Computed values

B4NP3 (Imm2) by rVV10 -> mean atomic volume 14.9 Å3/atom
Mo2Ru4Si5Ti (I4/mmm) by r2SCAN meta-GGA -> mean atomic volume 13.1 Å3/atom